Computed values

R-3m RbHoSe2(10-14) on I-42d CuBSe2(101) / r2SCAN+rVV10 with HSE06 band edges (remark: 4f levels left out) / valence offset (film less substrate): -0.877 eV / conduction offset (film less substrate): -0.658 eV
Cmcm CaSO4(001) on F-43m GaP(110) / r2SCAN+rVV10 with HSE06 band edges / valence offset (film less substrate): -2.94 eV / conduction offset (film less substrate): 3.06 eV
C2/c BiO2(100) on Fm-3m HfO2(110) / r2SCAN+rVV10 with HSE06 band edges / valence offset (film less substrate): -0.0679 eV / conduction offset (film less substrate): -3.19 eV
trigonal PtS₂(0001)/rhombohedral GeSb₂Te₄(0001) junction / r2SCAN+rVV10 with HSE06 band edges / valence offset (film less substrate): -0.904 eV / conduction offset (film less substrate): 0.0685 eV
cubic Si(111)/trigonal GaPO₄(0001) junction / r2SCAN+rVV10 with HSE06 band edges / valence offset (film less substrate): 5.09 eV / conduction offset (film less substrate): -0.506 eV
trigonal La₂O₃(0001)/zircon-type ZrSiO₄(100) junction / r2SCAN+rVV10 with HSE06 band edges / valence offset (film less substrate): 1.10 eV / conduction offset (film less substrate): -0.115 eV
rhombohedral BaTiO₃(112̄0)/cubic La₂O₃(110) junction / r2SCAN+rVV10 with HSE06 band edges / valence offset (film less substrate): -0.340 eV / conduction offset (film less substrate): -1.58 eV
rhombohedral NiBr₂(0001)/hexagonal WSe₂(0001) junction / r2SCAN+rVV10 with HSE06 band edges / valence offset (film less substrate): -2.01 eV / conduction offset (film less substrate): -0.141 eV